DFT results

Q: What does PBEsol on r2SCAN+rVV10 geometries give for a shorted FeCAP made of (111)-oriented Pca21 Hf0.5Zr0.5O2 and Ru(0001) electrodes (6 cation planes thick, ordered alloy, hcp Ru strained to fit the film, abrupt single-domain model, polarization counted from cubic fluorite, with V in place of all the outermost cations and 1/2 O added for each outermost cation at its top interface, polarized toward the top interface) (remark: the same calculation in HSE06 missed its lab check; sensitive to spin; the film became distorted at an interface)?
A: The n-type Schottky barrier with polarisation pointing away from the interface is 1.63 eV, the φBn at the interface where P points from the film into the electrode is 2.33 eV, the hole Schottky barrier height with polarization pointing away from the interface is 2.38 eV and the hole injection barrier at the electrode to which the polarization points is 1.68 eV.

Task: estimate the spin-polarized r2SCAN+rVV10 on geometries relaxed without spin result for an orthorhombic (Pca2_1) Hf0.5Zr0.5O2(001) ferroelectric capacitor with O-terminated RuO2(100) electrodes at zero bias (8 cation planes thick, ordered alloy, rutile RuO2 strained to fit the film, abrupt single-domain model, polarization counted from cubic fluorite, with 1/2 H added for each outermost cation at its top interface, polarized toward the top interface) (remark: the same calculation in HSE06 missed its lab check; an electrode reconstructed; sensitive to spin).
Answer: n-type Schottky barrier with polarisation pointing away from the interface 3.60 eV, φBn at the interface where P points from the film into the electrode 2.14 eV, hole Schottky barrier height with polarization pointing away from the interface 1.00 eV and hole injection barrier at the electrode to which the polarization points 2.46 eV

Task: estimate the PBEsol on r2SCAN+rVV10 geometries result for (0001)-oriented wurtzite-type Al0.86B0.14N between W-terminated WN(0001) electrodes at zero bias (8 cation layers, ordered alloy with the minority cation in zigzag chains, NiAs-structure WN electrodes strained to the film's in-plane lattice, single domain) (remark: the same calculation in HSE06 missed its lab check; the electrode is strained by up to 5.5%; an interface reacted).
Answer: n-type Schottky barrier with polarisation pointing away from the interface 1.84 eV, φBn at the interface where P points from the film into the electrode 2.12 eV, hole Schottky barrier height with polarization pointing away from the interface 2.59 eV and hole injection barrier at the electrode to which the polarization points 2.31 eV

Task: estimate the RPBE on r2SCAN+rVV10 geometries result for a short-circuited metal-ferroelectric-metal capacitor with (001)-oriented Pca21 Hf0.5Zr0.5O2 and RuAl(110) electrodes (8 cation planes thick, ordered alloy, CsCl-type RuAl strained to fit the film, abrupt single-domain model, polarization counted from cubic fluorite, with 1/2 O removed and 1/2 F added for each outermost cation at its top interface, polarized toward the top interface) (remark: the same calculation in HSE06 missed its lab check).
Answer: n-type Schottky barrier with polarisation pointing away from the interface 1.49 eV, φBn at the interface where P points from the film into the electrode 2.04 eV, hole Schottky barrier height with polarization pointing away from the interface 2.67 eV and hole injection barrier at the electrode to which the polarization points 2.12 eV

Q: What does RPBE on r2SCAN+rVV10 geometries give for an orthorhombic (Pca2_1) Hf0.5Zr0.5O2(001) ferroelectric capacitor with Ti-terminated TiN(111) electrodes at zero bias (abrupt-interface monodomain model, ordered alloy 8 cation planes thick, TiN (rock salt) epitaxially strained to the film, P vs. cubic fluorite, added O coverage of 1/6 per outermost cation at the upper interface, P toward the lower interface) (remark: the same calculation in HSE06 missed its lab check; the film became distorted at an interface)?
A: The n-type Schottky barrier with polarisation pointing away from the interface is 0.77 eV and the φBn at the interface where P points from the film into the electrode is 0.34 eV.

Q: What does r2SCAN+rVV10 give for a short-circuited TiC(111)/ZnO(0001)/TiC(111) capacitor with a wurtzite film and Ti-terminated electrodes (8-cation-layer monodomain film, rock-salt TiC electrodes strained to match it) (remark: the same calculation in HSE06 missed its lab check; the electrode is strained by up to 5.7%; an interface reacted; sensitive to the k-mesh; a band edge is near the Fermi level in r2SCAN+rVV10, so carriers may spill into the film)?
A: The n-type Schottky barrier with polarisation pointing away from the interface is -1.23 eV, the φBn at the interface where P points from the film into the electrode is 0.41 eV, the hole Schottky barrier height with polarization pointing away from the interface is 2.41 eV and the hole injection barrier at the electrode to which the polarization points is 0.77 eV.

Q: What does LDA on r2SCAN+rVV10 geometries give for a shorted capacitor of polar (Pca21) Hf0.5Zr0.5O2 (001) between W(110) electrodes (8 cation planes thick, ordered alloy, bcc W strained to fit the film, single domain, polarization counted from cubic fluorite, with Si in place of all the outermost cations at its top interface, polarized toward the top interface) (remark: the same calculation in HSE06 missed its lab check)?
A: The φBn at the interface where P points from the film into the electrode is 1.06 eV.

Q: What does PBEsol with a finer k-mesh on r2SCAN+rVV10 geometries give for a shorted FeCAP made of (001)-oriented Pca21 ZrO2 and W(110) electrodes (8 cation planes thick, bcc W strained to fit the film, abrupt single-domain model, polarization counted from cubic fluorite, with 1/2 H added for each outermost cation at its top interface, polarized toward the top interface) (remark: the same calculation in HSE06 missed its lab check)?
A: The n-type Schottky barrier with polarisation pointing away from the interface is 1.30 eV, the φBn at the interface where P points from the film into the electrode is 1.46 eV, the hole Schottky barrier height with polarization pointing away from the interface is 2.55 eV and the hole injection barrier at the electrode to which the polarization points is 2.39 eV.

Q: What does PBEsol with a finer k-mesh on r2SCAN+rVV10 geometries give for a shorted FeCAP made of (001)-oriented Pca21 Hf0.5Zr0.5O2 and Mo(110) electrodes (8 cation planes thick, ordered alloy, bcc Mo strained to fit the film, abrupt single-domain model, polarization counted from cubic fluorite, with Zr in place of all the outermost cations at its top interface, polarized away from the top interface) (remark: the same calculation in HSE06 missed its lab check)?
A: The n-type Schottky barrier with polarisation pointing away from the interface is 1.55 eV, the φBn at the interface where P points from the film into the electrode is 1.29 eV, the hole Schottky barrier height with polarization pointing away from the interface is 2.49 eV and the hole injection barrier at the electrode to which the polarization points is 2.75 eV.

Q: What does TASK on r2SCAN+rVV10 geometries give for an MFM capacitor at 0 V (ferroelectric: tetragonal P4mm BaTiO3 (001), both electrodes: Pt (001)) (17 cation planes thick, ending in BaO, fcc Pt strained to fit the film, abrupt single-domain model, with La in place of all the outermost cations at its top interface, polarized away from the top interface, reached by spontaneous reversal from the opposite polarity) (remark: the same calculation in HSE06 missed its lab check)?
A: The n-type Schottky barrier with polarisation pointing away from the interface is 1.27 eV, the φBn at the interface where P points from the film into the electrode is 1.44 eV, the hole Schottky barrier height with polarization pointing away from the interface is 1.36 eV and the hole injection barrier at the electrode to which the polarization points is 1.19 eV.

Task: estimate the LDA on r2SCAN+rVV10 geometries result for an MFM capacitor of tetragonal (P4mm) PbZr0.5Ti0.5O3 (001) with its Rh-terminated RhAl(001) top and bottom electrodes shorted (17 cation planes thick, ending in (Zr,Ti)O2, ordered alloy, CsCl-type RhAl strained to fit the film, abrupt single-domain model) (remark: the same calculation in HSE06 missed its lab check; the electrode is strained by up to 5.2%; carriers spilled into the film in r2SCAN+rVV10, so barriers and fields reflect a pinned band edge, not the interface).
Answer: n-type Schottky barrier with polarisation pointing away from the interface 1.10 eV, φBn at the interface where P points from the film into the electrode -0.20 eV, hole Schottky barrier height with polarization pointing away from the interface 1.26 eV and hole injection barrier at the electrode to which the polarization points 2.56 eV

Task: estimate the RPBE on r2SCAN+rVV10 geometries result for a wurtzite-phase Zn0.67Mg0.33O(0001) layer between two tantalum (110) contacts held at the same potential (N = 8 cation planes, ordered supercell with zigzag chains of the less abundant cation, bcc Ta adapted to the film's in-plane lattice, single domain) (remark: the same calculation in HSE06 missed its lab check; an interface reacted; carriers spilled into the film in r2SCAN+rVV10, so barriers and fields reflect a pinned band edge, not the interface).
Answer: n-type Schottky barrier with polarisation pointing away from the interface -0.42 eV, φBn at the interface where P points from the film into the electrode -0.36 eV, hole Schottky barrier height with polarization pointing away from the interface 2.26 eV and hole injection barrier at the electrode to which the polarization points 2.20 eV

Task: estimate the TASK on r2SCAN+rVV10 geometries result for a wurtzite Al0.86Sc0.14N(0001) capacitor with Ti(0001) electrodes under short-circuit boundary conditions (hcp titanium contacts strained to fit a film 8 cation layers thick, ordered alloy with the less common cation in zigzag chains, single polarization domain) (remark: the same calculation in HSE06 missed its lab check; an interface reacted).
Answer: n-type Schottky barrier with polarisation pointing away from the interface 1.03 eV, φBn at the interface where P points from the film into the electrode 2.25 eV, hole Schottky barrier height with polarization pointing away from the interface 3.52 eV and hole injection barrier at the electrode to which the polarization points 2.30 eV

Q: What does r2SCAN+rVV10 give for a shorted capacitor of polar (Pca21) HfO2 (111) between Ru(0001) electrodes (6 cation planes thick, hcp Ru strained to fit the film, abrupt single-domain model, polarization counted from cubic fluorite, with 1/2 O added for each outermost cation at its top interface, polarized away from the top interface) (remark: the same calculation in HSE06 missed its lab check)?
A: The n-type Schottky barrier with polarisation pointing away from the interface is 2.68 eV, the φBn at the interface where P points from the film into the electrode is 2.34 eV, the hole Schottky barrier height with polarization pointing away from the interface is 2.24 eV and the hole injection barrier at the electrode to which the polarization points is 2.58 eV.

Q: What does TASK on r2SCAN+rVV10 geometries give for an MFM capacitor of tetragonal (P4mm) PbZr0.5Ti0.5O3 (001) with its Ir-terminated IrAl(001) top and bottom electrodes shorted (16 cation planes thick, ending in (Zr,Ti)O2 below and PbO above, ordered alloy, CsCl-type IrAl strained to fit the film, abrupt single-domain model, polarized toward the top interface) (remark: the same calculation in HSE06 missed its lab check; the electrode is strained by up to 5.7%; sensitive to the k-mesh)?
A: The n-type Schottky barrier with polarisation pointing away from the interface is 1.63 eV, the φBn at the interface where P points from the film into the electrode is 1.47 eV, the hole Schottky barrier height with polarization pointing away from the interface is 1.78 eV and the hole injection barrier at the electrode to which the polarization points is 1.94 eV.

Task: estimate the r2SCAN+rVV10 result for an orthorhombic (Pca2_1) ZrO2(001) ferroelectric capacitor with Mo-terminated MoN(0001) electrodes at zero bias (8 cation layers thick, NiAs-type MoN strained to match the film, abrupt interfaces, single domain, polarization referenced to cubic fluorite) (remark: the same calculation in HSE06 missed its lab check; the electrode is strained by up to 7.6%).
Answer: n-type Schottky barrier with polarisation pointing away from the interface 1.12 eV, φBn at the interface where P points from the film into the electrode 2.04 eV, hole Schottky barrier height with polarization pointing away from the interface 3.29 eV and hole injection barrier at the electrode to which the polarization points 2.37 eV